Calculated properties

When a surface Rh atom (bonded to 12 Rh; 2.2 Å below the surface's top heavy atom; one of 16 alike) of clean Rh(111) is calculated with r2SCAN+rVV10, the shortest bond length Rh-Rh is 2.64 Å and the longest bond length Rh-Rh is 2.68 Å.